substitutional Ru on a Mo site at the tetragonal MoSi2(110)/β-Si3N4(0001) coincidence interface, 1 solute per 0.53 nm², 3:1 surface unit cell match, twist angle 29.9°, Si3N4 strain 3.1% and 2.8% by r²SCAN (remark: not checked against measurements; an idealized interface, with no sites tried inside the Si3N4) → segregation energy at the most stable site, relative to a substitutional site in bulk MoSi2 (negative = favorable segregation) -2.40 eV
Ni substituting for Mo at the coincidence interface of tetragonal MoSi2(110) with Ti-terminated TiN(111), one solute atom per 0.71 nm², matched at 4:9 surface cells, rotated by 0.1°, TiN strained by 0.9% and 0.6% by RPBE (remark: not checked against measurements; an idealized interface, with no sites tried inside the TiN) → segregation energy at the most stable site, relative to a substitutional site in bulk MoSi2 (negative = favorable segregation) -2.02 eV
P substituting for Mo at the coincidence interface of tetragonal MoSi2(110) with two sheets of graphene, substituting on the most open Mo site, one solute atom per 0.71 nm², matched at 4:13 surface cells, rotated by 13.9°, graphene strained by 2.1% and 1.8% by r2SCAN+rVV10 (remark: not checked against measurements; an idealized interface, with no sites tried inside the graphene) → segregation energy from substitutional solution in the MoSi2 bulk (negative when the solute is bound) -4.29 eV
Ru on the Si site at the (103)[010] symmetric tilt grain boundary in C11b MoSi2, solute concentration at the boundary of 1 atom/0.99 nm² by r²SCAN (remark: not checked against measurements; may not be fully relaxed; the solute relaxes over 1 Å off that site) → segregation energy at the most stable site, relative to a substitutional site in bulk MoSi2 (negative = favorable segregation) -2.38 eV
Mo-site Cu at the commensurate MoSi2(110)/TaN(0001) heterointerface, with tetragonal MoSi2 and Ta-terminated TaN of WC type, substitution at the most compressed Mo site, coverage one solute per 0.71 nm², 4 and 9 surface cells matched, relative rotation 0.1°, TaN strained 2.8% and 2.5% by r²SCAN (remark: not checked against measurements; an idealized interface, with no sites tried inside the TaN) → segregation energy from substitutional solution in the MoSi2 bulk (negative when the solute is bound) 0.03 eV
P on the Mo site at the metastable configuration of the tetragonal MoSi2(110)/α-quartz SiO2(0001) coincidence interface, quartz O-terminated, 1 solute per 1.59 nm², 9:7 surface unit cell match, twist angle 19°, SiO2 strain 4.4% and 4% by RPBE (remark: not checked against measurements; an idealized interface, with no sites tried inside the SiO2; the partner has distorted; the clean interface may be only metastable) → segregation energy at the most stable site, relative to a substitutional site in bulk MoSi2 (negative = favorable segregation) -6.43 eV
Sb atom replacing Si at the coincident-lattice interface between tetragonal MoSi2(110) and the N-terminated (000-1) face of wurtzite AlN, substituting for Si 0.8 Å from the interface plane, one solute atom per 0.71 nm², matched at 4:9 surface cells, rotated by 0.1°, AlN strained by -2.8% and -3.1% by r²SCAN (remark: not checked against measurements; an idealized interface, with no sites tried inside the AlN) → segregation energy from substitutional solution in the MoSi2 bulk (negative when the solute is bound) -1.16 eV
Mn substituting for Si at the coincidence interface of tetragonal MoSi2(110) with Si-terminated 3C-SiC(111), one solute atom per 0.71 nm², matched at 4:9 surface cells, rotated by 0.1°, SiC strained by -2% and -2.3% by RPBE (remark: not checked against measurements; an idealized interface, with no sites tried inside the SiC) → segregation energy at the most stable site, relative to a substitutional site in bulk MoSi2 (negative = favorable segregation) -1.07 eV